Computed values

dried a-SiO₂ with strained, exposed Si atoms and 1.4 free OH groups per nm², O atom (bonded to H and S; donating an H bond to O) of intact adsorbed MeSO3H, 0.69 nm⁻² coverage by r2SCAN on r2SCAN+rVV10 geometries (remark: one small patch, and a learned potential made the glass; the surface is metastable, as it has a lower form; at best metastable, as a reacted form is lower) => Bader charge on O in the ground state -1.35 e, QTAIM charge of O in the presence of the core hole, including the hole's charge -0.82 e, ΔN_Bader of the adsorbate (core-hole state minus ground state, overestimates charge transfer) 0.13
alpha-Al2O3 (space group R-3c), Ge on Al's site next to N on O's site, charge 0 by r2SCAN meta-GGA => Bader charge of one O atom 2.2 Å from the defect center -1.59 e, Bader charge of one Al atom 2.2 Å from the defect center 2.51 e, 3-atom average of the O net atomic charge (Bader) at 2.3 Å from the defect center -1.56 e, Bader charge of one Al atom 2.4 Å from the defect center 2.51 e, Bader charge of one Al atom 2.6 Å from the defect center 2.51 e, Bader charge of one O atom 2.8 Å from the defect center -1.68 e